Calculated properties

## gaseous Ni(PF3)3, name: tris(trifluorophosphine)nickel
binary-encounter-Bethe (BEB) theory on G0W0 levels//ωB97X-D3(BJ) results
remark: not checked against measurements
k_ion (Maxwellian electrons, k_BT = 2 eV): 3.6e-16 m³/s
k_ion (Maxwellian electrons, k_BT = 3 eV): 2.5e-15 m³/s
k_ion (Maxwellian electrons, k_BT = 5 eV): 1.7e-14 m³/s
k_ion (Maxwellian electrons, k_BT = 10 eV): 1e-13 m³/s